r²SCAN+rVV10 predicts that the band of the Hf-O stretch of OH bonded to Hf (mixed with the motion of the slab's own bonds; one mode per cell) at the reacting site after the step O-HfBr3* + H2O → O-HfBr2(OH)* + HBr (earlier: HfBr4 binds at O-H and loses Br as HBr) on hydroxylated α-cristobalite SiO2(101) (single silanols, 4.9 OH/nm²) (in-plane cell area of 1.6 nm²) (remark: the product may have lower forms; less sure, as it couples to atoms that were held) has a contribution of the assigned motion to the band of 45 %.
rev-vdW-DF2 predicts that the band of the O-H stretch of OH bonded to Hf (one mode per cell) at the reacting site before the step O-H* + ZrCl4 → O-ZrCl3* + HCl on hydroxylated (-111)-oriented monoclinic HfO2 surface with 2.3 × 10¹⁴ terminal and 2.3 × 10¹⁴ bridging OH per cm² (in-plane cell area of 1.3 nm²) has an average interatomic distance in the bonds that stretch of 0.972 angstrom.